DFT results

Compound & Space group & Case & Theory & Remark & Result \\
\hline
bare (110)-oriented Mo & - & band of the symmetric Si-C stretch of CH3 bonded to Mo and Si (one mode per cell) at the reacting site after the step SiMe3(NMe2) → SiMe3* + NMe2*, A_cell = 1.1 nm² & rev-vdW-DF2 & such values missed their lab check in r2SCAN+rVV10; the product may have lower forms & harmonic wavenumber 573 1/cm \\
amorphous indium gallium zinc oxide with an atomic ratio of In:Ga:Zn = 1:3:6 & - & O atom (bonded to 1 In and 2 Ga; 3.33 Å from the defect) at an O vacancy (charge +2; the missing O was bonded to 1 Ga and 2 Zn; nearest metals Zn at 2.3 Å, Zn at 2.4 Å, Ga at 2.5 Å, Zn at 2.9 Å and Ga at 3.0 Å) & LAK on r2SCAN geometries & such values missed their lab check; a learned potential made the glass & oxygen-17 quadrupolar coupling C_Q 4.65 MHz \\
gas-phase protolysis Ir(CH2CHCHCH2)Cp + CH3OH → Ir(CH2CHCHCH2)(CH3O) + CpH & - & - & ωB97M-V//ωB97X-D3(BJ) & this method missed its lab check on activation energies; the saddle lies below the separated products & H(TS) − H(separated reactants) at 298 K on the singlet (S = 0) surface 146.3 kJ/mol \\
wurtzite GaN & P63mc & pair made of F in an interstitial position and a Ca atom occupying a Ga lattice site, lowest formation energy configuration for each q & DD-r2SCAN & not checked against measurements & min eig(P_ij), elastic dipole tensor, q = -1, E_F − E_VBM = 0 (positive for expansion) 20.8 eV; median eigenvalue of P_ij for q = -1 and E_F = E_v (positive = lattice expansion) 23.9 eV; P_max(q = -1, E_F = E_VBM), largest eigenvalue of the elastic dipole tensor (positive = expansion) 24.9 eV \\